Calculated properties

Formula & Symmetry & System & Theory & Result & experimental value \\
\hline
KNa$_{2}$O$_{4}$V & #121 & - & r2SCAN meta-GGA & lowest optical-branch frequency at the BZ center (negative for an imaginary mode) 122.4 cm-1 & - \\
MoPt & Pmma & - & MEAM (force field) & lowest optical-branch frequency at the BZ center (negative for an imaginary mode) 79.87 cm-1 & - \\
BaMo$_{2}$O$_{8}$Sr & #6 & under biaxial strain of +1.6% in the (100) plane & PET-OMAD-S (machine-learned potential) & lowest optical-branch frequency at the BZ center (negative for an imaginary mode) 31.65 cm-1 & - \\
hexagonal gallium phosphide & - & 1 GPa & PBEsol+D4 & lowest optical-branch frequency at the BZ center (negative for an imaginary mode) 70.94 cm-1; mean clamped-ion dielectric constant 10.23; directionally averaged long-wavelength refractive index 3.198 & GaP (F-43m) at ambient pressure: refractive index = 3.31; GaP (cubic, F-43m) at ambient pressure: electronic permittivity = 9.11 \\
SiC & I212121 & at 20 GPa & DFT (PBEsol) & lowest optical-branch frequency at the BZ center (negative for an imaginary mode) 191.7 cm-1 & - \\
ordered In$_{0.8}$Ga$_{0.2}$N & #82 & - & PET-MAD-S 1.6 (machine-learned potential) & lowest optical-branch frequency at the BZ center (negative for an imaginary mode) 122.8 cm-1 & - \\
TiS$_{2}$ (titanium disulfide) & #136 & 2 GPa & r2SCAN meta-GGA & lowest optical-branch frequency at the BZ center (negative for an imaginary mode) 38.61 cm-1 & - \\
SrCO$_{3}$ (strontium carbonate) & #44 & - & MACE-MPA-0 (machine-learned potential) & lowest optical-branch frequency at the BZ center (negative for an imaginary mode) 110.7 cm-1 & - \\
InN$_{6}$Y$_{5}$ & #10 & under biaxial strain of +1.6% in the (010) plane & r2SCAN meta-GGA & lowest optical-branch frequency at the BZ center (negative for an imaginary mode) 70.59 cm-1 & - \\
AlLi$_{2}$Se$_{4}$Tl & #82 & under biaxial strain of -2% in the (001) plane & r2SCAN meta-GGA & lowest optical-branch frequency at the BZ center (negative for an imaginary mode) 58.19 cm-1; mean clamped-ion dielectric constant 5.955; directionally averaged long-wavelength refractive index 2.440 & - \\
As$_{5}$Ga$_{4}$In$_{2}$P & #25 & -3.6% strain applied along the [001] axis & B3LYP & lowest optical-branch frequency at the BZ center (negative for an imaginary mode) 54.35 cm-1 & - \\
ordered Sn$_{0.75}$Si$_{0.25}$ & #51 & - & r2SCAN meta-GGA & lowest optical-branch frequency at the BZ center (negative for an imaginary mode) 38.92 cm-1 & - \\
Cl$_{2}$LiO$_{4}$Sb$_{3}$ & #38 & under biaxial strain of +3% in the (100) plane & HSE06 hybrid DFT & lowest optical-branch frequency at the BZ center (negative for an imaginary mode) 41.99 cm-1 & - \\
chalcopyrite copper indium sulfide & #122 & under biaxial strain of +1% in the (001) plane & SOGGA & lowest optical-branch frequency at the BZ center (negative for an imaginary mode) 70.61 cm-1 & - \\
Br$_{4}$F$_{4}$Pb$_{3}$Sn & #8 & - & rVV10 & lowest optical-branch frequency at the BZ center (negative for an imaginary mode) 32.19 cm-1 & - \\
AgCu$_{5}$ & #123 & 20 GPa & EAM (force field) & lowest optical-branch frequency at the BZ center (negative for an imaginary mode) 102.2 cm-1 & - \\